tetragonal SnGe4Si (P42/n) | hybrid DFT (HSE06) | calculated minimum direct band gap: 0.68 eV | bandgap calculated with spin–orbit coupling (SOC): 0.52 eV